First-principles data

Compound & Space group & System & Functional & Remark & Highest optical phonon frequency at Γ [cm-1] \\
\hline
tetragonal AgHg$_{2}$GaS$_{4}$ & I$\bar{4}$2m & +2% isotropic strain within the (001) plane & r²SCAN & without LO-TO splitting & 332 \\